Calculated properties

compound; space group; case; functional; calculated largest gap near EF [eV]; calculated E_LUMO − E_HOMO [eV]
CuAlSeTe; I212121; Bi substituting for Se, 1 in 8; r²SCAN+rVV10+SOC; 0.723; 0.000